{"compound": "tetragonal Zr2RuRh", "space_group": "P4/mmm", "method": "r2SCAN", "wavelength (dip in reflectance) [nm]": 480, "reflectance (dip in reflectance) [%]": 42}